1. (10-10) surface of LaCl3, reaction La* + 3 Cl* + Hhfac(g) → La vacancy + LaCl2(hfac)(g) + HCl(g) at a top La atom (originally bonded to 8 Cl), A = 1.96 nm² per surface cell: RPBE//r2SCAN+rVV10 (remark: r2SCAN+rVV10 missed its lab check on which materials etch) overall reaction energy per atom removed 1.79 eV
2. fluorinated monoclinic ZrO2(-111) surface at a F coverage of 18.0 nm⁻², reaction Zr* + 4 F* + 3 SiBr4(g) → Zr vacancy + ZrFBr3(g) + 3 SiFBr3(g) at a top Zr atom (originally bonded to already come out onto the surface, 6.4 Å from its site, and has 6 F), reconstructed surface, 1.33 nm² cell: RPBE//r2SCAN+rVV10 (remark: r2SCAN+rVV10 missed its lab check on which materials etch; the surface has many rebuilt forms, and lower ones may exist; the surface is metastable, as it has a lower form) overall reaction energy per atom removed 0.23 eV
3. fluorinated (10-10)-oriented wurtzite ZnO, fluorine areal density 11.9×10¹⁴ cm⁻², reaction Zn* + 2 F* + PEt3(g) → Zn vacancy + ZnF2(PEt3)(g) at a top Zn atom (originally bonded to 4 F and 1 O), A = 1.34 nm² per surface cell: ωB97M-V//r2SCAN+rVV10 (remark: not checked against measurements; the surface is metastable, as it has a lower form) overall reaction energy per atom removed 1.54 eV
4. bulk AlF3 (R-3c), etch reaction AlF3(s) + TMEDA(g) → AlF3(TMEDA)(g) (TMEDA = tetramethylethylenediamine): RPBE//r2SCAN+rVV10 (remark: only r2SCAN+rVV10 has a lab check's verdict) overall reaction energy per atom removed 0.49 eV